Within PET-MAD-S 1.6 (machine-learned potential), BaAl2Se2Te2 [Cccm] is found to have an energy of formation of -1.3 eV/atom. Within TM, Hf3S3Se2Te [Cm] (remark: doubtful: it includes the strain energy of another functional's geometry) is found to have an energy of formation of -1.4 eV/atom. Rb2CaThSe4 [P2/m, no. 10] was studied in PBEsol+SOC (remark: doubtful: it includes the strain energy of another functional's geometry), where its energy of formation equals -1.6 eV/atom. Sc4PdAg3 [P4/mmm, no. 123] was studied in hybrid DFT (HSE06) (remark: doubtful: it includes the strain energy of another functional's geometry), where its energy of formation equals -0.5 eV/atom. Within DFT (PBEsol), ZrVAs2 [P63mc, no. 186] (remark: not the ground state) is found to have an energy of formation of -0.8 eV/atom. TlHBr [Immm, no. 71] was studied in DFT (r2SCAN), where its energy of formation equals -0.7 eV/atom. Within vdW-DF-cx, Ir3P3I5Cl [P31m, no. 157] (remark: doubtful: it includes the strain energy of another functional's geometry) is found to have an energy of formation of -0.4 eV/atom. MgZn5O6 [P3m1, no. 156] was studied in DFT (PBEsol), where its energy of formation equals -1.7 eV/atom.